| formula | symmetry | case | functional | remark | equilibrium activation energy Q for diffusion via Mo vacancies in the Mo-rich limit, measured from its lowest-energy site [eV] | equilibrium activation energy Q for diffusion via Mo vacancies in the C-rich limit, measured from its lowest-energy site [eV] |
|---|---|---|---|---|---|---|
| molybdenum monocarbide | P-6m2, No. 187 | Ga impurity, Δμi ≤ 0 and vacancy E_f ≥ 0 as the only bounds on the rich limits, no limits from other compounds | PBEsol on r2SCAN geometries | the same calculation in r2SCAN missed its lab check; this route is in doubt | 8.70 | 8.25 |